Simulation summary

ωB97X-D3(BJ) run on gaseous PhCOOH⁻, doublet, anion of: benzoic acid finished: Hirshfeld charge on the OH group = -0.09 e, least positive Hirshfeld charge on one C atom that bears no H = -0.12 e, most positive Hirshfeld charge on one C atom that bears no H = 0.08 e, Hirshfeld charge on the O atom that bears no H = -0.41 e, least positive Hirshfeld charge on one CH group = -0.14 e, most positive Hirshfeld charge on one CH group = -0.06 e
ωB97X-D3(BJ) run on gaseous (CF3)2CHOH, name: hexafluoroisopropanol finished: Hirshfeld charge on the OH group = -0.02 e, Hirshfeld charge on the CH group = 0.05 e, Hirshfeld charge on each C atom that bears no H = 0.20 e, Hirshfeld charge on each F atom = -0.07 e
ωB97X-D3(BJ) run on gaseous HONO⁻, doublet, anion of: nitrous acid finished: Hirshfeld charge on the OH group = -0.33 e, Hirshfeld charge on the N atom = -0.24 e, Hirshfeld charge on the O atom that bears no H = -0.43 e, Hirshfeld spin population on the OH group = 0.05, Hirshfeld spin population on the N atom = 0.61, Hirshfeld spin population on the O atom that bears no H = 0.34
ωB97X-D3(BJ) run on gaseous HO2⁺, triplet, cation of: hydroperoxyl radical finished: Hirshfeld charge on the OH group = 0.60 e, Hirshfeld charge on the O atom that bears no H = 0.40 e, Hirshfeld spin population on the OH group = 0.69, Hirshfeld spin population on the O atom that bears no H = 1.31